First-principles data

cubic Pd3In (Pm-3m, No. 221), r2SCAN-relaxed structure by r2SCAN + SOC -> ρλ at constant λ 10.2 ×10⁻¹⁶ Ω m²
Al(C2H5)2F(ads) on Al3Ti(110) with Al termination by detailed balance with unit sticking on optB88-vdW//rev-vdW-DF2 (remark: the same calculation in rev-vdW-DF2 missed its lab check on binding energies; some starts fell apart, so it may be short-lived) -> lg(k_des/s⁻¹) at T = 200 °C 3.4, lg(k_des/s⁻¹) at T = 300 °C 5.9, lg(k_des/s⁻¹) at T = 400 °C 7.6
NO adsorbed on bare RuAl(110), coverage 1.00 per nm², intact by RPBE (remark: the same calculation in r2SCAN+rVV10 missed its lab check; at best metastable, as a reacted form is lower in r2SCAN+rVV10) -> adsorption energy, defined as E(adsorbate/surface) − E(surface) − E(free adsorbate) -2.46 eV
methylated amorphous SiO2 (a model of SiOCH), with 2.8 Si-CH3 and 1.4 OH per nm², reaction OH* + APTES → C9H22NO3Si* + H2O (APTES = (3-aminopropyl)triethoxysilane), 1.45 nm² cell by optB88-vdW//r2SCAN+rVV10 (remark: r2SCAN+rVV10 missed its lab check on barriers; one patch of a glass that a learned potential made; the slab may have a lower form) -> transition-state energy relative to the adsorbed state 1.68 eV, ETS relative to the separated reactants 0.02 eV